Simulation summary

- GeSiC in Imm2, #44, (010) slab, 5.1 Å thin film: PET-OMat-S (machine-learned potential) surface formation energy 1.52 J m⁻²
- Co2Al5 in C2/m, (100) surface, 11.1 Å film: LDA surface formation energy 1.73 J m⁻²
- PtNiGeSi in P21, #4, (100) slab, 9.7 Å thin film: r²SCAN (remark: doubtful: it includes the strain energy of another functional's geometry) surface formation energy 0.70 J m⁻²
- Cu3Al2 in C2/m, #12, (001) slab, 4.2 Å thin film: PBEsol surface formation energy 1.69 J m⁻²
- Sc2AlN3 in C2/c, #15, (010) slab, 13.9 Å thin film: PET-OMat-S (machine-learned potential) surface formation energy 2.41 J m⁻²
- SrNi2Ge2 in I4/mmm, #139, (101) slab, 11.5 Å thin film: PBE surface formation energy 1.14 J m⁻²
- cubic gallium(III) phosphide, (110) slab, 7.7 Å thin film: LDA (remark: doubtful: it includes the strain energy of another functional's geometry) surface formation energy 1.00 J m⁻² [measured: surface energy = 0.94 J/m² ((110) face, fracture energy, fracture experiments)]
- orthorhombic tridymite (silicon dioxide) in C2221, #20, (110) slab, 8.7 Å thin film: PBEsol surface formation energy 1.10 J m⁻² [measured: SiO2 (amorphous, fused silica): mean surface energy = 0.3 J/m² (approximate, solid-vapour)]
- AgCuIn4 in Cmme, #67, (110) slab, 7.0 Å thin film: PBEsol surface formation energy 0.67 J m⁻²
- HPbOBr in Pnma, #62, (100) slab, 10.9 Å thin film: r²SCAN surface formation energy 0.36 J m⁻²
- CoPd in P-3m1, #164, (10-10) slab, 6.8 Å thin film: MEAM (force field) surface formation energy 1.76 J m⁻²
- rock-salt SnSe in Fm-3m, (110) surface, 12.6 Å film: LDA surface formation energy 0.42 J m⁻²